Mg2Hg2TeSe3 (#42) was studied in hybrid DFT (HSE06), where its atomic volume equals 29 Å^3/atom.
Within DFT (PBEsol), AlInGa2As3Sb (#38) (+3% (001) biaxial strain) is found to have a lowest zone-center optical phonon frequency (negative if imaginary) of 31.63 1/cm.
Within HSE12s, Sc3Rh2In3 (#189) is found to have a density of electronic states g(E) within roughly 0.2 eV on either side of the Fermi level of 0.484 states/eV per atom.
MgAu2F8 (#12) (-3% (001) biaxial strain) was studied in PBE0, where its computed E_g (direct) equals 4.643 eV.
Ge9C (R3m) was studied in OFR2, where its density of electronic states g(E) within roughly 0.2 eV on either side of the Fermi level equals 0.071 states/eV per atom.
CrMn2Ni (#225) (biaxially strained by +3.6% in the (001) plane, cell otherwise fixed) was studied in PET-OMat-S (machine-learned potential) (remark: without LO-TO splitting), where its highest-frequency Γ mode without LO–TO splitting equals 203 1/cm.
A7 Sb (+1.5% (10-10) biaxial strain) was studied in DFT (PBEsol), where its lowest zone-center optical phonon frequency (negative if imaginary) equals 89.89 1/cm.
Within DFT (PBEsol), LaY2In3 (#123) (remark: without LO-TO splitting) is found to have a highest-frequency Γ mode without LO–TO splitting of 149 1/cm.